GAM predicts that a (010) slab of Al4 As4 Ga1 P1 [Cm] (8.0 Å thick film) has an E_surf of 0.64 J/m². r²SCAN+D3(BJ) predicts that a (110) slab of Ag4 Sc5 Zn1 [P4/mmm] (9.5 Å thick film) (remark: doubtful: it includes the strain energy of another functional's geometry) has an E_surf of 1.56 J/m². SevenNet-0+D3(BJ) (machine-learned potential) predicts that a (110) slab of magnesium sulfate [I4_1/amd] (11.6 Å thick film) has an E_surf of 0.71 J/m². MACE-MPA-0 (machine-learned potential) predicts that a (010) slab of Co4 Ir3 [P-1] (10.4 Å thick film) has an E_surf of 2.46 J/m². BLYP+D3(BJ) predicts that a (100) slab of Bi1 Cs1 Mg1 [P4/nmm] (5.0 Å thick film) (remark: doubtful: it includes the strain energy of another functional's geometry) has an E_surf of 0.56 J/m². BEEF-vdW predicts that the (10-11) surface of Pt2CuIn4 [R-3m] (11.0 Å film) (remark: doubtful: it includes the strain energy of another functional's geometry) has an E_surf of 0.71 J/m². PET-OMat-S (machine-learned potential) gives a (010) slab of Cu1 Ga6 Pd5 [Cmmm] (13.0 Å thick film) an E_surf of 0.72 J/m². PBEsol gives the (11-20) surface of LaYBiTe [R3m] (6.7 Å film) an E_surf of 0.93 J/m². PBEsol gives a (100) slab of Ba1 I4 [P-1] (11.5 Å thick film) an E_surf of 0.15 J/m². PBEsol gives a (100) slab of Ga3 Ir1 La1 [I4mm] (6.4 Å thick film) an E_surf of 1.30 J/m². HISS+SOC predicts that a (110) slab of Ba2 Cd1 O6 Te1 [Fm-3m] (8.8 Å thick film) (remark: doubtful: it includes the strain energy of another functional's geometry) has an E_surf of 1.13 J/m². HSE06 gives a (111) slab of C1 Hf2 Ru6 [Fm-3m] (13.7 Å thick film) (remark: doubtful: it includes the strain energy of another functional's geometry) an E_surf of 2.79 J/m². PBEsol predicts that a (101) slab of Fe2 Ni2 Pd1 Pt1 [P4/mmm] (10.2 Å thick film) has an E_surf of 2.29 J/m². LDA gives a (100) slab of Br2 Cl1 Tl3 [Immm] (11.5 Å thick film) (remark: doubtful: it includes the strain energy of another functional's geometry) an E_surf of 0.24 J/m². HSE06 predicts that a (010) slab of Ag1 W5 [Cmmm] (13.9 Å thick film) (remark: doubtful: it includes the strain energy of another functional's geometry) has an E_surf of 4.64 J/m². PET-OMat-S (machine-learned potential) gives a (100) slab of silver copper sulfide [Pnma] (15.9 Å thick film) an E_surf of 0.55 J/m².